Simulation summary

## Fe2Co3Ni2 [I4mm], +3.6% uniaxial strain along [110]
DFT (PBE) results
density of states N(E) averaged over approximately EF ± 0.2 eV: 0.989 states/eV per atom
DOS spin polarization near EF: -61.38 %
largest on-site spin moment: 2.558 μ_B
E_strained − E_unstrained: 3.986 meV per atom
axial stress under uniaxial loading (tensile positive): 3.264 GPa

## Cr2In [I4/mmm, tetragonal]
LDA+SOC results
density of states N(E) averaged over approximately EF ± 0.2 eV: 0.935 states/eV per atom
mean magnitude of the group velocity on the Fermi surface: 2.789 10⁵ m/s

## Ta3W2Ru5 [P2/m], -1% biaxial strain in the (001) plane
DFT (PBE) results
density of states N(E) averaged over approximately EF ± 0.2 eV: 0.642 states/eV per atom
average in-plane normal stress (+ tensile, − compressive): -3.733 GPa

## AgO [P42/mmc, tetragonal], under biaxial strain of +1.6% in the (001) plane, other dimensions fixed
DFT-LDA results
density of states N(E) averaged over approximately EF ± 0.2 eV: 0.438 states/eV per atom
mean magnitude of the group velocity on the Fermi surface: 3.618 10⁵ m/s

## TaTiS3Te [P3m1, trigonal], at 0.5 GPa
PBE+D3(BJ) results
density of states N(E) averaged over approximately EF ± 0.2 eV: 0.525 states/eV per atom

## NbZrCN [R3m], at 2.5 GPa
LAK results
density of states N(E) averaged over approximately EF ± 0.2 eV: 0.318 states/eV per atom
mean magnitude of the group velocity on the Fermi surface: 6.802 10⁵ m/s

## Cu3Au-type HfIr3
DFT (PBEsol) results
density of states N(E) averaged over approximately EF ± 0.2 eV: 0.676 states/eV per atom
mean magnitude of the group velocity on the Fermi surface: 5.086 10⁵ m/s

## ReIrCu2N6 [R-3, rhombohedral], at 8 GPa
DFT-LDA results
density of states N(E) averaged over approximately EF ± 0.2 eV: 0.555 states/eV per atom

## MgY6Ag [P-6m2, hexagonal]
PBE+SOC results
density of states N(E) averaged over approximately EF ± 0.2 eV: 1.449 states/eV per atom

## CdCu [P4mm]
DFT (PBEsol) results
density of states N(E) averaged over approximately EF ± 0.2 eV: 0.282 states/eV per atom

## SnHgS2 [P4mm]
DFT-LDA results
density of states N(E) averaged over approximately EF ± 0.2 eV: 0.199 states/eV per atom
mean magnitude of the group velocity on the Fermi surface: 8.578 10⁵ m/s

## NaLiMn2S4 [Pm, monoclinic]
DFT (PBEsol) results
density of states N(E) averaged over approximately EF ± 0.2 eV: 0.544 states/eV per atom
DOS spin polarization near EF: 99.98 %
largest on-site spin moment: 3.711 μ_B

## AgAl [P-6m2], +1.6% biaxial strain in the (0001) plane, other dimensions held
revPBE+D3(BJ)+SOC results
density of states N(E) averaged over approximately EF ± 0.2 eV: 0.247 states/eV per atom
mean magnitude of the group velocity on the Fermi surface: 9.725 10⁵ m/s

## TaRhIr2 [P4/mmm, tetragonal], using the TaRhCo2 cell parameters
DFT (PBE) results
density of states N(E) averaged over approximately EF ± 0.2 eV: 0.310 states/eV per atom
mean magnitude of the group velocity on the Fermi surface: 7.521 10⁵ m/s

## PtInAl [F-43m, cubic]
DFT (PBEsol) results
density of states N(E) averaged over approximately EF ± 0.2 eV: 0.380 states/eV per atom
mean magnitude of the group velocity on the Fermi surface: 10.88 10⁵ m/s
GH: 28.90 GPa
Young's modulus E in the Hill approximation: 80.43 GPa
elastic stiffness coefficient c11: 162.7 GPa
elastic stiffness coefficient c12: 104.4 GPa

## BaCrSb2 [I4/mmm], -1.2% uniaxial strain along [100]
DFT (PBE) results
density of states N(E) averaged over approximately EF ± 0.2 eV: 0.733 states/eV per atom
largest on-site spin moment: 3.268 μ_B
E_strained − E_unstrained: 0.447 meV per atom
axial stress under uniaxial loading (tensile positive): -0.474 GPa